Simulation summary

crystal; symmetry; theory; ΔH_f [eV/atom]
CoVO4; Imma; r2SCAN+U; -1.77
MnFeO3; C2; r2SCAN+U; -1.81